Simulation summary

Task: estimate the r2SCAN+U result for AlUTiO6 (P-31c).
Answer: effective mass of electrons 2.60 m_e

Q: What does r2SCAN give for Ba3Al2N4 (C2/c)?
A: The effective mass of electrons is 1.10 m_e.

Q: What does r2SCAN give for DyO8Rb3Ta2 (#164)?
A: The effective mass of electrons is 0.50 m_e.

Task: estimate the r2SCAN+rVV10 result for Ba4OPSb (#107).
Answer: effective mass of electrons 0.29 m_e

Q: What does r2SCAN give for Bi2CuO12Se4 (#14)?
A: The effective mass of electrons is 21.00 m_e.

Task: estimate the r2SCAN+U result for manganese orthostannate (#74).
Answer: effective mass of electrons 0.29 m_e

Task: estimate the r2SCAN+rVV10 result for F5HfIn (#71).
Answer: effective mass of electrons 0.60 m_e

Task: estimate the r2SCAN result for Sr3In2O5F2 (I4/mmm).
Answer: effective mass of electrons 0.35 m_e

Q: What does r2SCAN+rVV10 give for C22H22N6O4 (#2)?
A: The effective mass of electrons is 8.00 m_e.

Q: What does r2SCAN give for Li2AgAsO4 (I-42m)?
A: The effective mass of electrons is 0.41 m_e.

Q: What does r2SCAN+U give for Na2NiO4Pt (#10)?
A: The effective mass of electrons is 1.10 m_e.

Q: What does r2SCAN+U give for SrLaMnTiO6 (Pc)?
A: The effective mass of electrons is 1.10 m_e.

Task: estimate the r2SCAN result for Na3O8PdSc3 (#166).
Answer: effective mass of electrons 1.10 m_e

Task: estimate the r2SCAN result for K3BN2 (R-3c).
Answer: effective mass of electrons 0.48 m_e

Q: What does r2SCAN+rVV10 give for Cs2NpS6Sc2 (#12)?
A: The effective mass of electrons is 4.60 m_e.

Q: What does r2SCAN+rVV10 give for K2PbS4U (#10)?
A: The effective mass of electrons is 5.30 m_e.

Q: What does r2SCAN+rVV10 give for C22H17As (#4)?
A: The effective mass of electrons is 3.00 m_e.

Task: estimate the r2SCAN+rVV10 result for Dy(IO3)3·2H2O (#2).
Answer: effective mass of electrons 2.00 m_e

Task: estimate the r2SCAN+U+rVV10 result for Cl2Co2O3Po (#11).
Answer: effective mass of electrons 7.00 m_e

Task: estimate the r2SCAN+rVV10 result for Cd2Cl7Cs2Tl (#139).
Answer: effective mass of electrons 0.49 m_e

Task: estimate the r2SCAN result for NaCd2AlF8 (Cmmm).
Answer: effective mass of electrons 0.56 m_e

Task: estimate the r2SCAN result for MgNbO6V (#102).
Answer: effective mass of electrons 2.60 m_e

Task: estimate the r2SCAN result for AgH4K3 (#44).
Answer: effective mass of electrons 0.74 m_e

Q: What does r2SCAN+rVV10 give for Cs2P2Se6 (Immm)?
A: The effective mass of electrons is 0.92 m_e.

Q: What does r2SCAN+U give for CoCr3Na3O8 (#166)?
A: The effective mass of electrons is 2.10 m_e.

Task: estimate the r2SCAN result for potassium niobate (#99).
Answer: effective mass of electrons 0.46 m_e

Q: What does r2SCAN+rVV10 give for Cl8H2NaNp (#2)?
A: The effective mass of electrons is 20.00 m_e.

Task: estimate the r2SCAN+rVV10 result for Br8CdIn6 (#148).
Answer: effective mass of electrons 0.50 m_e

Task: estimate the r2SCAN+rVV10 result for Ba6Br3N2Rh (#12).
Answer: effective mass of electrons 1.80 m_e

Task: estimate the r2SCAN+rVV10 result for C10H16N4O5 (#15).
Answer: effective mass of electrons 29.00 m_e

Task: estimate the r2SCAN result for NpO5Pb2 (#71).
Answer: effective mass of electrons 4.00 m_e

Q: What does r2SCAN give for BaF6SrZn (#163)?
A: The effective mass of electrons is 0.55 m_e.